Calculated properties

compound & system & theory & remark & length of the shortest ruthenium–aluminum bond [Å] & max. Ru-Al bond distance [Å] & minimum bond distance r_min(Ru–Ru) [Å] & d_max(Ru–Ru) [Å] & interatomic distance of the Ru-S bond (substrate to adsorbate) [Å] \\
\hline
clean (110) surface of RuAl & surface Ru atom (bonded to 6 Al and 4 Ru, and to S of the adsorbate; 0.1 Å above the adsorbate-free surface's top heavy atom; one of 2 alike) beside intact adsorbed H2S, surface coverage 1.00 nm⁻² & r2SCAN+rVV10 & at best metastable, as a reacted form is lower & 2.58 & 2.70 & 2.92 & 3.07 & 2.31 \\